Calculated properties

AlSiP (#156), -4.5% uniaxial strain along [0001] by DD-PBE0 -> calculated lowest direct band-gap energy E$_{dir}$ 1.851 eV
TiRhAs (#216) by r2SCAN meta-GGA -> formation energy -1.02 eV atom⁻¹